crystal	space group	method	result
Cu1 La2 Si2	C2/m	r2SCAN meta-GGA	field gradient Vzz (Cu) 6.12 ×10²¹ V/m²; field gradient's asymmetry (Cu) 0.12; quadrupole coupling size (Cu) 32.6 MHz; highest NQR line (Cu) 16.3 MHz
B2 Cr1 Fe3	Fmm2	r²SCAN + SOC	magnetic anisotropy constant 0.19 MJ/m³; magnetic anisotropy energy 0.016 meV per magnetic atom; magnetic anisotropy field 0.31 T; magnetic hardness parameter 0.32; bound on the energy product 306 kJ/m³
Co1 Ir1 Ni4 Rh2	P2/m	r²SCAN + SOC	magnetic anisotropy constant 1.36 MJ/m³; magnetic anisotropy energy 0.16 meV per magnetic atom; magnetic anisotropy field 4.0 T; magnetic hardness parameter 1.54; bound on the energy product 144 kJ/m³
Ca1 Mg1 Y1 Zn1	P4mm	r2SCAN meta-GGA	quadrupole coupling size (Zn) 0.613 MHz; highest NQR line (Zn) 0.184 MHz
Bi4 Pt2 Sr3	C2/m	r²SCAN+rVV10	field gradient Vzz (Pt) 18.7 ×10²¹ V/m²; field gradient's asymmetry (Pt) 0.48
Ni3 Pt2	R-3m	r2SCAN meta-GGA	unscreened plasma energy of free electrons 6.61 eV; least unscreened plasma energy over polarisations 4.72 eV; plasmonic quality −ε1/ε2 at 633 nm 0.86; sunlight absorbed by an opaque piece 25 %; daylight through a 10 nm film 20 %; width of hyperbolic range 0.00 eV
Au4 Ca3 Y1	Im-3m	r2SCAN meta-GGA	field gradient's asymmetry (Au) 0.00; quadrupole coupling size (Au) 92.0 MHz; highest NQR line (Au) 46.0 MHz
ruthenium aluminide (110)/cuprous oxide (110)	-	r²SCAN+rVV10	interface dipole 0.49 eV
Ba1 O6 Pd1 Se2	C2/c	r²SCAN + SOC	undoped carriers of each sign (900 K) 4.4e+15 per cm³
H6 Ir1 Mg1 Na1	P-43m	r2SCAN meta-GGA	field gradient Vzz (Ir) -2.80 ×10²¹ V/m²; field gradient's asymmetry (Ir) 0.00; quadrupole coupling size (Ir) 55.2 MHz; highest NQR line (Ir) 27.6 MHz
Co4 Ir1 Ni4	C2/m	r²SCAN + SOC	magnetic anisotropy constant 0.059 MJ/m³; magnetic anisotropy energy 0.0046 meV per magnetic atom
Nb5 Pt1 Rh4	P4/mmm	r2SCAN meta-GGA	field gradient Vzz (Pt) -8.78 ×10²¹ V/m²; field gradient's asymmetry (Pt) 0.00